Simulation summary

r2SCAN+rVV10 with HSE06 band edges gives Pa-3 PdSb2(111) on R-3m RbTmO2(0001) (remark: this method failed a lab check: a barrier's change between two metals on one substrate; 4f levels left out) an n-type Schottky barrier of 4.37 eV and a p-type Schottky barrier of 0.743 eV. r2SCAN+rVV10 with HSE06 band edges predicts that fcc Au(110)/cubic ZrOS(110) (remark: this method failed a lab check: a barrier's change between two metals on one substrate) has an n-type Schottky barrier of 1.34 eV and a p-type Schottky barrier of 2.15 eV. r2SCAN+rVV10 with HSE06 band edges predicts that hexagonal C(0001)/rhombohedral CrI$_{3}$(0001) (remark: this method failed a lab check: a barrier's change between two metals on one substrate) has an n-type Schottky barrier of 0.383 eV and a p-type Schottky barrier of 1.10 eV. r2SCAN+rVV10 with HSE06 band edges predicts that a Rh(100) contact to monolayer MoSi$_{2}$N$_{4}$ (remark: this method failed a lab check: a barrier's change between two contacts, against spectra) has an n-type Schottky barrier of 0.432 eV and a p-type Schottky barrier of 1.94 eV. r2SCAN+rVV10 with HSE06 band edges gives fcc Pt(100)/orthorhombic PtGeSe(010) (remark: this method failed a lab check: a barrier's change between two metals on one substrate) an n-type Schottky barrier of 0.274 eV and a p-type Schottky barrier of 0.624 eV. r2SCAN+rVV10 with HSE06 band edges predicts that fluorite-type PrH$_{2}$(111)/antifluorite K$_{2}$Te(111) (remark: this method failed a lab check: a barrier's change between two metals on one substrate; 4f levels left out) has an n-type Schottky barrier of 0.0816 eV and a p-type Schottky barrier of 2.70 eV. r2SCAN with hybrid band edges gives the amorphous Ga$_{0.8}$Sr$_{0.2}$O$_{1.4}$/GaN interface (remark: a learned potential made the glass; this method failed a lab check: barrier for electrons) a conduction band offset (barrier for electrons) of 0.726 eV. r2SCAN+rVV10 with HSE06 band edges gives hexagonal Zn(0001)/orthorhombic Sr$_{2}$PdO$_{3}$(001) (remark: this method failed a lab check: a barrier's change between two metals on one substrate) an n-type Schottky barrier of 0.507 eV and a p-type Schottky barrier of 1.52 eV. r2SCAN+rVV10 with HSE06 band edges predicts that a Zn(10$\bar{1}$0) contact to monolayer HfS$_{2}$ (remark: this method failed a lab check: a barrier's change between two contacts, against spectra) has an n-type Schottky barrier of 0.284 eV and a p-type Schottky barrier of 1.77 eV. r2SCAN+rVV10 with HSE06 band edges predicts that cubic LaS(100)/α-SeO$_{2}$(100) (remark: this method failed a lab check: a barrier's change between two metals on one substrate) has an n-type Schottky barrier of 1.29 eV and a p-type Schottky barrier of 3.73 eV. r2SCAN+rVV10 with HSE06 band edges gives Fm-3m Ag(110) on Pnma LaFeO3(100) (remark: this method failed a lab check: a barrier's change between two metals on one substrate) an n-type Schottky barrier of 1.07 eV and a p-type Schottky barrier of 2.59 eV. r2SCAN+rVV10 with HSE06 band edges predicts that hexagonal Ti(10$\bar{1}$0)/orthorhombic CaB$_{2}$O$_{4}$(001), coincidence cell 3 (remark: this method failed a lab check: a barrier's change between two metals on one substrate) has an n-type Schottky barrier of 2.20 eV and a p-type Schottky barrier of 5.02 eV.